Calculated properties

isolated Ni adatom on clean Ta-terminated θ-TaN(0001), unreacted with the surface by DFT-PBEsol (remark: the same calculation in r2SCAN+rVV10 missed its lab check) => energy released on adsorbing a free atom from vacuum (positive if exothermic) 5.66 eV
ruthenium adatom on tungsten (110), unreacted with the surface by DFT-PBEsol (remark: the same calculation in r2SCAN+rVV10 missed its lab check) => energy released on adsorbing a free atom from vacuum (positive if exothermic) 7.53 eV
individual gold atom adsorbed on Si(111) whose outermost atoms are each terminated by one hydrogen atom, including any reaction with the surface by DFT-PBEsol (remark: the same calculation in r2SCAN+rVV10 missed its lab check; it reacts with the surface, and a lower structure may well be missing) => energy released on adsorbing a free atom from vacuum (positive if exothermic) 1.50 eV
single Cu atom adsorbed on graphene, unreacted with the surface by DFT-PBEsol (remark: the same calculation in r2SCAN+rVV10 missed its lab check) => energy released on adsorbing a free atom from vacuum (positive if exothermic) 0.55 eV
adsorbed Au monomer on TiN(111) with a full NH overlayer that continues the N sublattice, unreacted with the surface by DFT-PBEsol (remark: the same calculation in r2SCAN+rVV10 missed its lab check; an idealized termination) => energy released on adsorbing a free atom from vacuum (positive if exothermic) 1.72 eV
single W adatom on 1L-MoS₂, unreacted with the surface by rev-vdW-DF2 (remark: the same calculation in r2SCAN+rVV10 missed its lab check; rests on an intact structure that is metastable against reacting with the surface) => energy released on adsorbing a free atom from vacuum (positive if exothermic) 2.30 eV
single Au adatom on uncoated AlN(10-10), unreacted with the surface by r2SCAN+rVV10 (remark: this method missed its lab check) => energy released on adsorbing a free atom from vacuum (positive if exothermic) 2.43 eV
indium adatom on cobalt (0001), unreacted with the surface by r2SCAN+rVV10 (remark: this method missed its lab check) => energy released on adsorbing a free atom from vacuum (positive if exothermic) 3.20 eV
a single W adatom on bare monoclinic HfO2(-111), unreacted with the surface by r2SCAN+rVV10 (remark: this method missed its lab check; rests on an intact structure that is metastable against reacting with the surface) => energy released on adsorbing a free atom from vacuum (positive if exothermic) 2.27 eV
single Au adatom on bare wurtzite ZnO(10-10), unreacted with the surface by DFT-PBEsol (remark: the same calculation in r2SCAN+rVV10 missed its lab check) => energy released on adsorbing a free atom from vacuum (positive if exothermic) 1.53 eV
single Ni atom adsorbed on the bare (001) surface of W₂N in the tetragonal β-Mo₂N structure, unreacted with the surface by DFT-PBEsol (remark: the same calculation in r2SCAN+rVV10 missed its lab check; rests on an intact structure that is metastable against reacting with the surface; the surface is metastable, as it has a lower form) => energy released on adsorbing a free atom from vacuum (positive if exothermic) 5.24 eV
single W adatom on uncoated TiC(100), unreacted with the surface by DFT-PBEsol (remark: the same calculation in r2SCAN+rVV10 missed its lab check) => energy released on adsorbing a free atom from vacuum (positive if exothermic) 5.91 eV
indium adatom on ruthenium (0001), unreacted with the surface by DFT-PBEsol (remark: the same calculation in r2SCAN+rVV10 missed its lab check) => energy released on adsorbing a free atom from vacuum (positive if exothermic) 3.51 eV
isolated Co adatom on a 1T-HfS₂ monolayer, unreacted with the surface by rev-vdW-DF2 (remark: the same calculation in r2SCAN+rVV10 missed its lab check) => energy released on adsorbing a free atom from vacuum (positive if exothermic) 3.99 eV
a single Ag adatom on Al(111), unreacted with the surface by DFT-PBEsol (remark: the same calculation in r2SCAN+rVV10 missed its lab check) => energy released on adsorbing a free atom from vacuum (positive if exothermic) 2.50 eV
lone ruthenium adatom on otherwise adsorbate-free β-Si₃N₄(0001), unreacted with the surface by DFT-PBEsol (remark: the same calculation in r2SCAN+rVV10 missed its lab check; the surface is metastable, as it has a lower form) => energy released on adsorbing a free atom from vacuum (positive if exothermic) 6.13 eV